DFT results

formula & case & theory & remark & result \\
\hline
TiN(001)/m-ZrO$_2$(010)/TiN(001) stack with 5.5 excess O nm⁻² and an interstitial F & depth in electrode 2.4 Å (from interface 1), sheet density 9.2×10¹³ cm⁻² & HSE06 hybrid DFT & one site in one model; the defect moves or rebonds away from this site & Bader charge of the F atom -0.88 e \\
cubic La$_2$O$_3$ & F in an interstitial position (F$_{\mathrm{i}}$) & r2SCAN meta-GGA & - & Bader charge of the F atom (defect charge -1) -0.83 e \\